DFT results

crystal  system  method  remark  result
4H-silicon carbide  point defect Zn<sub>Si</sub>, 4H polytype, charge -1, spin 1/2, on the hexagonal site of Si, about Cs symmetry, nucleus: C with 3 Si at 1.85 to 1.86 Å and 1 Zn at 2.17 Å, with the most spin  r2SCAN on HSE06 geometries  in a test radical the isotropic part was over 25% off the all-electron value  isotropic ¹³C hyperfine coupling a 78.3 MHz; axial ¹³C hyperfine coupling b (A∥ = a + 2b) 43.5 MHz
cubic diamond (carbon)  (As<sub>C</sub>–Vac<sub>C</sub>) defect complex, charge +1, spin 1, about D3d symmetry, nucleus: C with 4 C at 1.54 to 1.56 Å, 1.54 Å from the atom with the most spin, mean of 6 alike  DD-PBE0 on HSE06 geometries  -  isotropic ¹³C hyperfine coupling a -3.41 MHz; axial ¹³C hyperfine coupling b (A∥ = a + 2b) 0.53 MHz; net spin on the atom (in its Voronoi cell) 0.002 electrons